Calculated properties

In5AtBr4 (space group C2/m, no. 12); r2SCAN+rVV10; electron DOS mass mde: 1.1 m0; NC (300 K): 2.9e+19 cm^-3; splitting between the lowest and second-lowest conduction bands: 0.64 eV; effective mass (holes): 0.31 m0; hole DOS mass mdh: 0.48 m0; VB effective density of states at room temperature: 8.3e+18 cm^-3
LiHgI (space group Cmcm, no. 63); r2SCAN+rVV10; electron DOS mass mde: 1.9 m0; NC (300 K): 6.3e+19 cm^-3; splitting between the lowest and second-lowest conduction bands: 1.85 eV; effective mass (holes): 0.79 m0; hole DOS mass mdh: 1.8 m0; VB effective density of states at room temperature: 6.3e+19 cm^-3
KCaMnCl6 (space group C2/c); r2SCAN+U+rVV10; electron DOS mass mde: 8.2 m0; NC (300 K): 5.9e+20 cm^-3; energy separation to the next conduction band of the same spin: 0.00 eV; ΔE from CBM to opposite-spin CBM: 2.67 eV; effective mass (holes): 15 m0; hole DOS mass mdh: 6.2 m0
Rb3TaH8 (space group C2/c, no. 15); r²SCAN; electron DOS mass mde: 1.0 m0; NC (300 K): 2.5e+19 cm^-3; splitting between the lowest and second-lowest conduction bands: 0.35 eV; effective mass (holes): 11 m0; hole DOS mass mdh: 8.7 m0; VB effective density of states at room temperature: 6.5e+20 cm^-3
Sm3FeAlS7 (space group P63, no. 173); r²SCAN; electron DOS mass mde: 7.0 m0; NC (300 K): 4.6e+20 cm^-3; energy separation to the next conduction band of the same spin: 0.20 eV; effective mass (holes): 4.3 m0; hole DOS mass mdh: 4.5 m0; VB effective density of states at room temperature: 2.4e+20 cm^-3
Ba2ZnTeO6 (space group Fm-3m, no. 225); r²SCAN; electron DOS mass mde: 0.24 m0; NC (300 K): 2.9e+18 cm^-3; splitting between the lowest and second-lowest conduction bands: 4.15 eV; effective mass (holes): 2.2 m0; hole DOS mass mdh: 7.1 m0; VB effective density of states at room temperature: 4.8e+20 cm^-3
C5H5ClN4 (space group Cmce, no. 64); r2SCAN+rVV10; electron DOS mass mde: 3.7 m0; NC (300 K): 1.8e+20 cm^-3; splitting between the lowest and second-lowest conduction bands: 0.00 eV; effective mass (holes): 2.7 m0; hole DOS mass mdh: 4.4 m0; VB effective density of states at room temperature: 2.3e+20 cm^-3
SrAl2Te4 (space group I4/m, no. 87); r2SCAN+rVV10; electron DOS mass mde: 0.41 m0; NC (300 K): 6.6e+18 cm^-3; splitting between the lowest and second-lowest conduction bands: 1.16 eV; effective mass (holes): 0.52 m0; hole DOS mass mdh: 0.70 m0; VB effective density of states at room temperature: 1.5e+19 cm^-3
FrMnVF6 (space group Imma, no. 74); r2SCAN+U; electron DOS mass mde: 26 m0; NC (300 K): 3.4e+21 cm^-3; energy separation to the next conduction band of the same spin: 1.22 eV; effective mass (holes): 7.4 m0; hole DOS mass mdh: 12 m0; VB effective density of states at room temperature: 1.1e+21 cm^-3
NaAgZn2F6 (space group C2/c, no. 15); r²SCAN; electron DOS mass mde: 0.53 m0; NC (300 K): 9.5e+18 cm^-3; splitting between the lowest and second-lowest conduction bands: 3.16 eV; effective mass (holes): 42 m0; hole DOS mass mdh: 32 m0; VB effective density of states at room temperature: 4.6e+21 cm^-3
Rb2GeOSeS (space group C2/m); r2SCAN+rVV10; electron DOS mass mde: 0.42 m0; NC (300 K): 6.8e+18 cm^-3; splitting between the lowest and second-lowest conduction bands: 1.25 eV; effective mass (holes): 1.7 m0; hole DOS mass mdh: 1.9 m0; VB effective density of states at room temperature: 6.8e+19 cm^-3
K2Pu2HfSe6 (space group C2/m); r2SCAN+rVV10; electron DOS mass mde: 18 m0; NC (300 K): 1.9e+21 cm^-3; energy separation to the next conduction band of the same spin: 0.00 eV; hole DOS mass mdh: 19 m0; VB effective density of states at room temperature: 2e+21 cm^-3; energy offset ΔE to the next same-spin valence band: 0.00 eV
Na2Ni3(PO4)2(OH)2 (space group C2/m, no. 12); r2SCAN+U; electron DOS mass mde: 17 m0; NC (300 K): 1.7e+21 cm^-3; energy separation to the next conduction band of the same spin: 0.01 eV; effective mass (holes): 9.6 m0; hole DOS mass mdh: 7.4 m0; VB effective density of states at room temperature: 5e+20 cm^-3
Pm6TcO12 (space group R-3, no. 148); r²SCAN; electron DOS mass mde: 6.5 m0; NC (300 K): 4.1e+20 cm^-3; energy separation to the next conduction band of the same spin: 0.00 eV; ΔE from CBM to opposite-spin CBM: 0.40 eV; effective mass (holes): 9.5 m0; hole DOS mass mdh: 13 m0
Li2CaNpS4 (space group I-4m2, no. 119); r²SCAN; electron DOS mass mde: 9.2 m0; NC (300 K): 7e+20 cm^-3; energy separation to the next conduction band of the same spin: 0.04 eV; effective mass (holes): 4.1 m0; hole DOS mass mdh: 4.3 m0; VB effective density of states at room temperature: 2.2e+20 cm^-3
Cs7Ca4(N3)15 (space group P-1, no. 2); r²SCAN; electron DOS mass mde: 5.2 m0; NC (300 K): 3e+20 cm^-3; splitting between the lowest and second-lowest conduction bands: 0.05 eV; effective mass (holes): 18 m0; hole DOS mass mdh: 10 m0; VB effective density of states at room temperature: 8.1e+20 cm^-3
Ac2PH2I (space group P-3m1, no. 164); r²SCAN; electron DOS mass mde: 1.8 m0; NC (300 K): 5.9e+19 cm^-3; splitting between the lowest and second-lowest conduction bands: 1.55 eV; effective mass (holes): 0.55 m0; hole DOS mass mdh: 1.3 m0; VB effective density of states at room temperature: 3.9e+19 cm^-3
NiMn5O4(BO3)2 (space group Pmc21, no. 26); r2SCAN+U; electron DOS mass mde: 5.3 m0; NC (300 K): 3.1e+20 cm^-3; energy separation to the next conduction band of the same spin: 0.08 eV; effective mass (holes): 5.1 m0; hole DOS mass mdh: 4.9 m0; VB effective density of states at room temperature: 2.8e+20 cm^-3
MgZr(BO3)2 (space group R-3, no. 148); r²SCAN; electron DOS mass mde: 7.9 m0; NC (300 K): 5.6e+20 cm^-3; splitting between the lowest and second-lowest conduction bands: 0.23 eV; effective mass (holes): 2.8 m0; hole DOS mass mdh: 6.8 m0; VB effective density of states at room temperature: 4.4e+20 cm^-3
NiAl2S4 (space group Imma, no. 74); r²SCAN; electron DOS mass mde: 1.2 m0; NC (300 K): 3.2e+19 cm^-3; energy separation to the next conduction band of the same spin: 0.08 eV; effective mass (holes): 0.72 m0; hole DOS mass mdh: 1.5 m0; VB effective density of states at room temperature: 4.7e+19 cm^-3
MnScF5 (space group C2/c); r2SCAN+U; electron DOS mass mde: 3.1 m0; NC (300 K): 1.4e+20 cm^-3; energy separation to the next conduction band of the same spin: 0.08 eV; hole DOS mass mdh: 34 m0; VB effective density of states at room temperature: 4.9e+21 cm^-3; energy offset ΔE to the next same-spin valence band: 0.84 eV
Tl2UBr2Cl4 (space group C2/m, no. 12); r2SCAN+U; electron DOS mass mde: 18 m0; NC (300 K): 1.9e+21 cm^-3; energy separation to the next conduction band of the same spin: 0.36 eV; ΔE from CBM to opposite-spin CBM: 0.95 eV; effective mass (holes): 8.4 m0; hole DOS mass mdh: 5.6 m0
ScSnF5 (space group Immm, no. 71); r²SCAN; electron DOS mass mde: 1.7 m0; NC (300 K): 5.8e+19 cm^-3; splitting between the lowest and second-lowest conduction bands: 0.82 eV; effective mass (holes): 1.2 m0; hole DOS mass mdh: 2.6 m0; VB effective density of states at room temperature: 1e+20 cm^-3
AgTiMoO6 (space group P1, no. 1); r²SCAN; electron DOS mass mde: 8.8 m0; NC (300 K): 6.6e+20 cm^-3; energy separation to the next conduction band of the same spin: 1.74 eV; effective mass (holes): 1.9 m0; hole DOS mass mdh: 2.5 m0; VB effective density of states at room temperature: 1e+20 cm^-3